Relaxed structures from a DFT study of Cu on Ga's site at the P core of the Lomer edge dislocation in GaP (F-43m)

They can include metastable forms and reference structures, such as a clean host or a free molecule. Learned potentials proposed many of the starting structures, and made any amorphous part.

The defect in the dipole's cell (CuGa279P280, charge -2), relaxed in r2SCAN:
560
Lattice="19.1433 -19.3605 -1.9294 19.1434 19.3605 1.9258 0 0 15.4207" pbc="T T T"
Ga 19.161 -17.298 -0.002
P 17.359 -15.866 -0.002
P 21.182 -15.919 -0.002
Ga 19.654 -11.77 -0.002
Ga 23.492 -11.804 -0.002
Ga 15.904 -11.672 -0.001
Ga 12.145 -11.519 -0.001
P 25.492 -10.457 -0.002
P 21.593 -10.388 -0.002
P 10.205 -10.262 -0.001
P 14.075 -10.261 -0.001
P 17.819 -10.336 -0.001
Ga 8.295 -6.42 0
Ga 12.12 -6.418 -0.001
Ga 15.874 -6.31 -0.001
Ga 19.598 -6.219 -0.002
Ga 23.458 -6.203 -0.001
Ga 27.382 -6.119 -0.002
Ga 31.315 -6.12 -0.002
P 10.207 -5.162 0
P 6.46 -5.025 0
P 13.956 -5.024 -0.001
P 17.66 -4.84 -0.002
P 21.473 -4.827 -0.001
P 25.359 -4.768 0
P 33.342 -4.769 -0.002
P 29.35 -4.654 -0.001
Ga 8.997 -1.189 0
Ga 11.42 -1.189 0
Ga 5.323 -0.791 0
Ga 15.095 -0.79 -0.001
Ga 1.465 -0.713 0.001
Ga 18.957 -0.709 0
Ga 22.859 -0.652 0.001
Ga 35.862 -0.663 -0.001
Ga 31.891 -0.552 -0.005
Ga 26.847 -0.53 -0.013
P 18.788 -18.647 1.926
Ga 21.393 -14.551 1.925
Ga 17.576 -14.506 1.924
P 23.405 -13.201 1.925
P 19.541 -13.138 1.926
P 15.83 -12.995 1.926
Ga 10.207 -8.974 1.924
Ga 14.067 -8.971 1.926
Ga 17.823 -8.996 1.926
Ga 21.6 -8.996 1.925
Ga 25.486 -9.022 1.925
Ga 29.349 -9.03 1.925
P 8.273 -7.708 1.927
P 12.14 -7.706 1.926
P 15.947 -7.625 1.927
P 19.691 -7.59 1.926
P 23.532 -7.612 1.925
P 27.418 -7.563 1.925
Ga 10.208 -3.883 1.927
Ga 6.577 -3.718 1.927
Ga 13.841 -3.716 1.926
Ga 17.473 -3.481 1.926
Ga 21.301 -3.445 1.926
Ga 25.248 -3.353 1.926
Ga 33.46 -3.361 1.925
Ga 29.33 -3.203 1.925
P 8.451 -2.429 1.926
P 11.964 -2.429 1.927
P 4.918 -2.129 1.928
P 15.499 -2.128 1.926
P 19.291 -2.064 1.926
P 23.155 -2.029 1.926
P 35.553 -2.033 1.925
P 27.161 -1.911 1.925
P 31.542 -1.92 1.925
Ga 7.858 1.833 1.927
Ga 12.558 1.833 1.927
Ga 3.882 2.014 1.928
Ga 16.531 2.016 1.926
Ga 20.398 2.071 1.926
Ga 34.506 2.129 1.924
Ga 24.24 2.165 1.926
Cu 27.668 2.478 1.926
Ga 30.939 2.592 1.925
P 10.206 2.985 1.927
P 5.988 3.331 1.927
P 14.423 3.332 1.927
P 18.37 3.443 1.927
P 22.193 3.497 1.926
P 25.862 3.73 1.926
P 32.915 3.765 1.925
P 29.232 4.047 1.926
Ga 8.268 7.417 1.927
Ga 12.146 7.417 1.927
Ga 16.065 7.557 1.927
Ga 19.904 7.589 1.926
Ga 23.651 7.68 1.926
Ga 27.413 7.827 1.925
P 10.207 8.882 1.927
P 14.065 8.905 1.927
P 17.964 8.974 1.927
P 21.739 9.025 1.926
P 25.484 9.092 1.926
Ga 23.686 13.047 1.926
Ga 19.962 13.138 1.926
Ga 16.101 13.156 1.927
P 18.087 14.533 1.926
P 21.9 14.519 1.926
Ga 12.142 -11.515 3.848
Ga 35.862 -0.663 3.85
P 24.675 0.786 3.845
P 34.045 0.785 3.85
P 28.206 1.346 3.776
Ga 21.983 4.856 3.844
Ga 25.658 5.057 3.794
Ga 33.03 5.091 3.842
Ga 29.353 5.326 3.789
Ga 19.162 -17.299 3.853
P 17.361 -15.866 3.852
P 21.182 -15.919 3.853
Ga 19.654 -11.771 3.853
Ga 23.492 -11.804 3.853
Ga 15.903 -11.672 3.852
P 25.492 -10.457 3.853
P 21.592 -10.388 3.853
P 10.205 -10.258 3.855
P 14.074 -10.26 3.855
P 17.818 -10.336 3.854
Ga 8.295 -6.419 3.854
Ga 12.12 -6.417 3.853
Ga 15.874 -6.31 3.854
Ga 19.598 -6.219 3.853
Ga 23.458 -6.203 3.852
Ga 27.382 -6.119 3.853
Ga 31.315 -6.119 3.853
P 10.207 -5.161 3.854
P 6.46 -5.025 3.855
P 13.956 -5.024 3.854
P 17.66 -4.84 3.854
P 21.473 -4.827 3.853
P 25.359 -4.768 3.851
P 33.342 -4.769 3.852
P 29.35 -4.654 3.851
Ga 8.997 -1.189 3.853
Ga 11.419 -1.189 3.854
Ga 5.323 -0.791 3.855
Ga 15.095 -0.789 3.854
Ga 1.465 -0.713 3.855
Ga 18.957 -0.709 3.853
Ga 22.858 -0.653 3.851
Ga 31.892 -0.552 3.855
Ga 26.847 -0.529 3.863
P 7.426 0.515 3.855
P 12.99 0.515 3.854
P 3.519 0.666 3.855
P 16.898 0.667 3.853
P 20.776 0.715 3.851
P 30.448 1.287 3.855
Ga 10.207 4.452 3.855
Ga 6.15 4.715 3.855
Ga 14.265 4.716 3.854
Ga 18.166 4.811 3.853
P 8.247 5.97 3.855
P 12.166 5.97 3.855
P 16.151 6.161 3.855
P 20.015 6.225 3.855
P 23.729 6.366 3.856
P 27.419 6.554 3.853
P 31.273 6.569 3.853
Ga 14.07 10.339 3.855
Ga 17.958 10.363 3.854
Ga 21.735 10.361 3.853
Ga 25.491 10.382 3.851
P 16.026 11.749 3.855
P 23.613 11.733 3.853
P 12.139 11.798 3.855
P 19.868 11.77 3.854
Ga 18.265 15.91 3.854
Ga 22.09 15.876 3.854
P 20.272 17.295 3.854
Ga 27.712 2.54 5.723
P 18.783 -18.647 5.781
Ga 21.393 -14.552 5.78
Ga 17.576 -14.508 5.78
P 23.405 -13.202 5.78
P 19.54 -13.139 5.781
P 15.831 -12.994 5.781
Ga 10.207 -8.971 5.78
Ga 14.067 -8.97 5.782
Ga 17.823 -8.997 5.781
Ga 21.6 -8.997 5.78
Ga 25.486 -9.023 5.78
Ga 29.35 -9.031 5.78
P 8.273 -7.705 5.783
P 12.14 -7.705 5.782
P 15.947 -7.624 5.782
P 19.69 -7.59 5.781
P 23.532 -7.613 5.78
P 27.418 -7.565 5.779
Ga 10.208 -3.883 5.781
Ga 6.577 -3.717 5.782
Ga 13.84 -3.715 5.781
Ga 17.472 -3.481 5.781
Ga 21.298 -3.448 5.78
Ga 25.237 -3.37 5.783
Ga 33.464 -3.367 5.78
Ga 29.337 -3.221 5.785
P 8.452 -2.428 5.781
P 11.964 -2.428 5.782
P 4.918 -2.129 5.782
P 15.499 -2.128 5.781
P 19.29 -2.064 5.78
P 23.153 -2.033 5.778
P 35.552 -2.032 5.778
P 27.16 -1.94 5.782
P 31.541 -1.93 5.779
Ga 7.858 1.833 5.782
Ga 12.562 1.832 5.782
Ga 3.882 2.013 5.783
Ga 16.538 2.015 5.781
Ga 20.406 2.063 5.777
Ga 24.202 2.12 5.763
Ga 34.514 2.122 5.773
Ga 30.989 2.568 5.758
P 10.207 2.985 5.782
P 5.989 3.33 5.782
P 14.428 3.331 5.782
P 18.38 3.442 5.781
P 22.205 3.495 5.776
P 25.778 3.772 5.764
P 32.935 3.773 5.776
P 29.344 4.121 5.76
Ga 8.268 7.417 5.782
Ga 12.146 7.417 5.782
Ga 16.066 7.557 5.782
Ga 19.905 7.589 5.781
Ga 23.652 7.684 5.776
Ga 27.413 7.836 5.766
P 10.207 8.882 5.782
P 14.065 8.904 5.782
P 17.965 8.974 5.783
P 21.739 9.025 5.783
P 25.484 9.096 5.781
Ga 23.687 13.047 5.78
Ga 19.963 13.139 5.782
Ga 16.101 13.156 5.782
P 18.087 14.533 5.782
P 21.9 14.519 5.782
Ga 19.161 -17.3 7.709
P 17.36 -15.867 7.709
P 21.181 -15.92 7.708
Ga 19.653 -11.772 7.708
Ga 23.492 -11.805 7.708
Ga 15.904 -11.672 7.709
Ga 12.141 -11.516 7.709
P 25.491 -10.458 7.707
P 21.592 -10.389 7.707
P 10.206 -10.256 7.71
P 14.073 -10.262 7.709
P 17.818 -10.337 7.709
Ga 8.295 -6.417 7.71
Ga 12.12 -6.416 7.709
Ga 15.874 -6.309 7.709
Ga 19.596 -6.22 7.709
Ga 23.453 -6.209 7.71
Ga 27.38 -6.126 7.709
Ga 31.318 -6.126 7.709
P 10.207 -5.161 7.709
P 6.46 -5.023 7.71
P 13.955 -5.023 7.709
P 17.66 -4.839 7.709
P 21.472 -4.828 7.708
P 25.355 -4.776 7.71
P 33.343 -4.771 7.708
P 29.351 -4.663 7.709
Ga 8.997 -1.189 7.709
Ga 11.42 -1.188 7.709
Ga 5.322 -0.791 7.71
Ga 15.097 -0.79 7.709
Ga 1.462 -0.714 7.71
Ga 18.959 -0.712 7.708
Ga 22.851 -0.667 7.705
Ga 35.858 -0.667 7.706
Ga 26.806 -0.574 7.703
Ga 31.898 -0.571 7.705
P 7.425 0.515 7.71
P 12.992 0.515 7.709
P 3.517 0.666 7.71
P 16.901 0.667 7.708
P 20.78 0.714 7.707
P 24.671 0.785 7.704
P 34.038 0.787 7.705
P 28.231 1.304 7.703
P 30.468 1.302 7.705
Ga 10.208 4.452 7.71
Ga 6.15 4.715 7.71
Ga 14.268 4.715 7.709
Ga 18.17 4.808 7.708
Ga 21.988 4.848 7.704
Ga 25.669 5.076 7.692
Ga 33.034 5.09 7.702
Ga 29.347 5.349 7.69
P 8.247 5.969 7.709
P 12.168 5.969 7.71
P 16.155 6.159 7.709
P 20.022 6.221 7.709
P 23.731 6.363 7.707
P 27.42 6.569 7.705
P 31.277 6.57 7.706
Ga 14.071 10.338 7.71
Ga 17.959 10.363 7.71
Ga 21.735 10.362 7.709
Ga 25.491 10.385 7.707
P 16.026 11.749 7.71
P 23.613 11.734 7.709
P 12.14 11.797 7.709
P 19.868 11.771 7.71
Ga 18.265 15.911 7.709
Ga 22.09 15.877 7.709
P 20.271 17.295 7.708
P 18.783 -18.647 9.637
Ga 21.393 -14.552 9.636
Ga 17.577 -14.507 9.637
P 23.405 -13.202 9.636
P 19.54 -13.139 9.636
P 15.832 -12.994 9.637
Ga 10.207 -8.971 9.639
Ga 14.067 -8.97 9.637
Ga 17.823 -8.997 9.637
Ga 21.598 -9 9.636
Ga 25.485 -9.026 9.636
Ga 29.35 -9.034 9.635
P 8.273 -7.705 9.637
P 12.14 -7.705 9.636
P 15.946 -7.624 9.636
P 19.69 -7.591 9.636
P 23.529 -7.618 9.636
P 27.417 -7.568 9.635
Ga 10.208 -3.884 9.637
Ga 6.577 -3.716 9.638
Ga 13.84 -3.715 9.637
Ga 17.472 -3.481 9.636
Ga 21.296 -3.45 9.636
Ga 25.233 -3.372 9.636
Ga 33.466 -3.37 9.635
Ga 29.342 -3.225 9.635
P 8.453 -2.428 9.637
P 11.963 -2.428 9.638
P 4.918 -2.129 9.638
P 15.499 -2.128 9.637
P 19.291 -2.064 9.637
P 23.152 -2.033 9.636
P 35.551 -2.032 9.635
P 27.157 -1.93 9.635
P 31.541 -1.928 9.635
Ga 7.858 1.833 9.638
Ga 12.563 1.832 9.637
Ga 3.881 2.013 9.638
Ga 16.54 2.014 9.637
Ga 20.405 2.059 9.636
Ga 24.195 2.113 9.636
Ga 34.515 2.119 9.635
Ga 27.707 2.565 9.636
Ga 30.994 2.573 9.636
P 10.208 2.985 9.637
P 5.988 3.33 9.637
P 14.43 3.331 9.637
P 18.382 3.441 9.637
P 22.205 3.492 9.637
P 25.767 3.774 9.636
P 32.938 3.774 9.635
P 29.349 4.125 9.636
Ga 8.268 7.416 9.637
Ga 12.147 7.416 9.637
Ga 16.068 7.555 9.637
Ga 19.908 7.586 9.636
Ga 23.657 7.68 9.636
Ga 27.414 7.841 9.636
P 10.208 8.881 9.637
P 14.067 8.903 9.636
P 17.968 8.971 9.637
P 21.743 9.022 9.636
P 25.484 9.097 9.636
Ga 23.687 13.049 9.636
Ga 19.962 13.14 9.637
Ga 16.103 13.154 9.638
P 18.086 14.534 9.637
P 21.9 14.52 9.637
Ga 19.162 -17.299 11.565
P 17.361 -15.866 11.565
P 21.182 -15.919 11.564
Ga 19.653 -11.771 11.564
Ga 23.492 -11.805 11.564
Ga 15.903 -11.672 11.567
Ga 12.142 -11.515 11.571
P 25.491 -10.458 11.564
P 21.592 -10.389 11.564
P 10.205 -10.258 11.565
P 14.074 -10.261 11.563
P 17.818 -10.337 11.564
Ga 8.295 -6.419 11.566
Ga 12.12 -6.417 11.565
Ga 15.873 -6.31 11.564
Ga 19.596 -6.22 11.564
Ga 23.454 -6.209 11.562
Ga 27.38 -6.126 11.562
Ga 31.318 -6.126 11.562
P 10.207 -5.162 11.565
P 6.46 -5.025 11.565
P 13.955 -5.024 11.564
P 17.659 -4.84 11.564
P 21.472 -4.828 11.564
P 25.355 -4.776 11.562
P 33.343 -4.772 11.563
P 29.351 -4.663 11.562
Ga 8.997 -1.189 11.565
Ga 11.42 -1.188 11.566
Ga 5.322 -0.791 11.566
Ga 15.098 -0.79 11.565
Ga 1.462 -0.714 11.566
Ga 18.959 -0.712 11.565
Ga 22.851 -0.667 11.567
Ga 35.858 -0.667 11.564
Ga 26.806 -0.575 11.568
Ga 31.898 -0.571 11.566
P 7.425 0.515 11.566
P 12.992 0.515 11.565
P 3.517 0.666 11.566
P 16.901 0.667 11.565
P 20.78 0.714 11.566
P 24.671 0.785 11.569
P 34.038 0.787 11.564
P 28.232 1.304 11.569
P 30.468 1.302 11.566
Ga 10.208 4.452 11.565
Ga 6.15 4.715 11.565
Ga 14.268 4.715 11.565
Ga 18.17 4.808 11.565
Ga 21.988 4.848 11.569
Ga 25.669 5.076 11.58
Ga 33.035 5.09 11.568
Ga 29.348 5.349 11.581
P 8.247 5.969 11.565
P 12.168 5.969 11.565
P 16.155 6.159 11.565
P 20.022 6.221 11.565
P 23.731 6.363 11.566
P 27.42 6.569 11.566
P 31.277 6.57 11.564
Ga 14.073 10.335 11.564
Ga 17.96 10.362 11.564
Ga 21.735 10.362 11.563
Ga 25.491 10.385 11.565
P 16.027 11.747 11.564
P 23.613 11.734 11.563
P 12.141 11.793 11.565
P 19.868 11.77 11.563
Ga 18.265 15.91 11.565
Ga 22.09 15.877 11.564
P 20.271 17.295 11.564
P 18.788 -18.647 13.492
Ga 21.393 -14.551 13.492
Ga 17.576 -14.506 13.493
P 23.405 -13.202 13.491
P 19.541 -13.139 13.492
P 15.83 -12.995 13.492
Ga 10.207 -8.974 13.495
Ga 14.067 -8.971 13.492
Ga 17.823 -8.997 13.492
Ga 21.6 -8.997 13.491
Ga 25.486 -9.023 13.491
Ga 29.35 -9.031 13.491
P 8.273 -7.708 13.493
P 12.14 -7.706 13.492
P 15.947 -7.625 13.491
P 19.691 -7.59 13.491
P 23.532 -7.613 13.492
P 27.417 -7.565 13.492
Ga 10.208 -3.884 13.493
Ga 6.577 -3.717 13.493
Ga 13.84 -3.716 13.492
Ga 17.472 -3.481 13.492
Ga 21.298 -3.448 13.492
Ga 25.237 -3.37 13.488
Ga 33.464 -3.368 13.49
Ga 29.338 -3.221 13.486
P 8.452 -2.428 13.492
P 11.963 -2.429 13.493
P 4.918 -2.129 13.493
P 15.499 -2.129 13.492
P 19.29 -2.065 13.493
P 23.153 -2.033 13.495
P 35.552 -2.032 13.492
P 27.16 -1.94 13.489
P 31.541 -1.93 13.491
Ga 7.858 1.833 13.493
Ga 12.562 1.833 13.492
Ga 3.882 2.013 13.493
Ga 16.538 2.015 13.493
Ga 20.406 2.063 13.496
Ga 24.202 2.12 13.509
Ga 34.514 2.122 13.496
Ga 27.712 2.54 13.549
Ga 30.99 2.568 13.513
P 10.208 2.985 13.493
P 5.988 3.33 13.493
P 14.428 3.331 13.493
P 18.38 3.442 13.493
P 22.205 3.495 13.498
P 25.778 3.773 13.508
P 32.935 3.773 13.494
P 29.344 4.12 13.511
Ga 8.268 7.416 13.493
Ga 12.146 7.416 13.492
Ga 16.067 7.556 13.492
Ga 19.905 7.589 13.492
Ga 23.652 7.684 13.497
Ga 27.413 7.836 13.505
P 10.207 8.881 13.493
P 14.066 8.903 13.493
P 17.965 8.973 13.492
P 21.74 9.025 13.489
P 25.484 9.096 13.491
Ga 23.687 13.047 13.492
Ga 19.963 13.138 13.491
Ga 16.103 13.153 13.492
P 18.087 14.533 13.492
P 21.9 14.519 13.492
P 7.426 0.515 15.421
P 12.99 0.515 15.42
P 3.519 0.666 15.421
P 16.898 0.667 15.42
P 20.776 0.715 15.423
P 24.676 0.786 15.427
P 34.044 0.785 15.42
P 30.448 1.287 15.416
Ga 10.207 4.452 15.42
Ga 6.15 4.715 15.42
Ga 14.265 4.716 15.42
Ga 18.166 4.811 15.421
Ga 21.983 4.856 15.43
Ga 33.03 5.091 15.428
P 8.247 5.97 15.42
P 12.166 5.97 15.42
P 16.151 6.16 15.42
P 20.015 6.225 15.418
P 23.729 6.366 15.417
P 27.42 6.554 15.418
P 31.273 6.569 15.417
Ga 14.071 10.338 15.42
Ga 17.958 10.363 15.42
Ga 21.735 10.361 15.419
Ga 25.491 10.382 15.421
P 16.026 11.749 15.42
P 23.613 11.733 15.419
P 12.139 11.797 15.421
P 19.868 11.77 15.419
Ga 18.265 15.91 15.42
Ga 22.09 15.876 15.419
P 20.271 17.295 15.42
P 28.206 1.346 15.495
Ga 25.659 5.057 15.478
Ga 29.353 5.325 15.482
